{"formula": "α-AlF3(01-12) at its fivefold-coordinated site", "case": "ligand transfer F* + SiHCl(CH3)2 → Cl* + SiHF(CH3)2, which hands Cl to a top Al atom (originally bonded to 5 F), 1.92 nm² surface cell", "xc": "ωB97M-V//r2SCAN+rVV10", "remark": "not checked against measurements; the ligand ends on another atom", "reaction energy (from the most strongly bound state found to the separated products) [eV]": 1.67}
{"formula": "hydroxylated α-Al2O3(0001), with 15.3 bridging OH per nm²", "case": "O atom (in CH3AlClO3; bonded to O and Al; accepting an H bond from O) of the adsorbed product of the step O-AlMeCl* + O3 → O-AlCl(OOOMe)* (earlier: AlMe2Cl monomer binds at O-H and loses Me as CH4), coverage 0.73 per nm²", "xc": "HSE06 ΔSCF on r2SCAN+rVV10 geometries", "remark": "not checked against measurements; the product may have lower forms; less sure, as electrons probably drifted into a level that the hole pulls down", "core-level O 1s binding-energy shift (relative to O bonded to O in gaseous O3) [eV]": -5.59}
{"formula": "hafnon (hafnium silicate)", "case": "(P_Si + Al_Si) complex, charge -1, spin 1/2, about C1 symmetry, nucleus: Al with 4 O at 1.72 to 1.73 Å, part of the defect, 3.75 Å from the atom with the most spin", "xc": "r2SCAN on HSE06 geometries", "remark": "this charge is never the stable one", "quadrupole coupling eQVzz/h of ²⁷Al [MHz]": -9.23, "net spin on the atom (in its Voronoi cell) [electrons]": 0.000}
{"formula": "single Hf atom adsorbed on TiN(111) with a complete O overlayer at the bulk-continuation N sites", "xc": "transition-state theory on rev-vdW-DF2", "remark": "the same calculation in r2SCAN+rVV10 missed its lab check on barriers; an idealized termination; the prefactor is assumed, and may be tenfold off", "rate per path of hopping in the easiest direction (25 °C) [s⁻¹]": 1.4e-07, "rate per path of hopping in the easiest direction (100 °C) [s⁻¹]": 0.0015, "rate per path of hopping in the easiest direction (250 °C) [s⁻¹]": 68, "rate per path of hopping in the easiest direction (400 °C) [s⁻¹]": 28000}
{"formula": "α-cristobalite SiO2(101) with 4.9 single silanols per nm²", "case": "band of the Si-O stretch of OH bonded to Si (mixed with the bend of OH bonded to Si; motion of the slab's own bonds; the highest in wavenumber of 3 such; one mode per cell) at the reacting site after the step O-HfBr3* + H → O-HfBr2* + HBr (earlier: HfBr4 binds at O-H and loses Br as HBr), 1.6 nm² cell", "xc": "r2SCAN+rVV10", "remark": "the product may have lower forms", "mean length of the stretching bonds [Å]": 1.619, "Cartesian force constant between the bond's two atoms (along the bond) [eV/Å²]": 27.7, "share of the named motion in the band [%]": 48}
{"formula": "AlN (wurtzite), Mg content 16.7% and Hf content 16.7% of cation sites", "case": "Al32Mg8Hf8N48 SQS (one configuration), (0001) film strained biaxially by +1%, homogeneous +P to -P or reverse switching through the layered hexagonal structure", "xc": "LDA", "remark": "the same calculation in r2SCAN+rVV10 missed its lab check; real films switch at far lower fields", "intrinsic coercive field from the path's steepest slope (forward) [MV/cm]": 17.1, "intrinsic coercive field from the path's steepest slope (backward) [MV/cm]": 16.7}
{"formula": "tantalum nitride", "sg": "P-62m, hexagonal", "case": "Si diffusion by exchange with a vacancy, Ta-substitutional, in a pair with V_Ta, rich limits at Δμi = 0 or zero vacancy formation energy, whichever is reached first, without other compounds", "xc": "PBEsol on r2SCAN geometries", "remark": "the same calculation in r2SCAN missed its lab check; may not be converged with the cell's size; diffusion in real samples may be far faster", "activation energy of diffusion with equilibrium vacancies (Ta-rich) [eV]": 6.79, "activation energy of diffusion with equilibrium vacancies (N-rich) [eV]": 4.10}
{"formula": "aqueous conversion of [Co(H3SiO4)2(H2O)4]⁺ (octahedral, singlet, ligand bound by 2 O, protonated at O ×6) to [Co(H3SiO4)2(H2O)4]⁺ (octahedral, quintet, ligand bound by 2 O, protonated at O ×6)", "case": "ligand, in any protonation state: silicate", "xc": "r2SCAN-D4/SMD//B3LYP-D4 with no outer waters", "remark": "not checked against measurements", "standard Gibbs energy change at 25 °C [kJ/mol]": -4.4}
{"formula": "TaI2 adsorbed on Al-terminated Al3Ta(110) precovered with 17.2 Al per nm²", "case": "1.4 nm² cell", "xc": "rev-vdW-DF2", "remark": "this method missed its lab check on clean surfaces; the surface itself rearranges; an adsorbed state may be short-lived", "formation energy (against Ta(s), HI(g) and H2(g)) [eV]": -2.11, "change in adsorption energy from the clean surface (positive if weaker) [eV]": 0.41}
{"formula": "parallel bilayer GaS with AbbA BccB stacking", "case": "biaxially strained by +4%, stacking written from the bottom layer up, anion sites capitalized", "xc": "r2SCAN+rVV10", "remark": "not checked against measurements", "calculated band gap [eV]": 1.8}
{"formula": "two Cl atoms substituting for neighbouring S atoms in the same atomic plane of free-standing monolayer 2H-MoS2", "xc": "dielectric-dependent range-separated hybrid r2SCAN", "remark": "such values missed their lab check", "transition level above valence band (+2/+1) [eV]": 0.58, "transition level below conduction band (+2/+1) [eV]": 2.17, "transition level relative to the vacuum level (+2/+1) [eV]": -6.08, "transition level above valence band (+1/0) [eV]": 1.52, "transition level below conduction band (+1/0) [eV]": 1.23, "transition level relative to the vacuum level (+1/0) [eV]": -5.14}
{"formula": "amorphous form of Ga2O3", "case": "O atom (bonded to 3 Ga; to 2 Ga without the defect; 2.92 Å from the defect) at an O vacancy (charge +2; the missing O was bonded to 3 Ga; nearest metals Ga at 1.8 Å, Ga at 2.5 Å, Ga at 2.5 Å, Ga at 2.5 Å and Ga at 3.1 Å)", "xc": "LAK on r2SCAN geometries", "remark": "such values missed their lab check; a learned potential made the glass; includes a lasting rearrangement of the glass", "quadrupole coupling C_Q of ¹⁷O [MHz]": 5.06}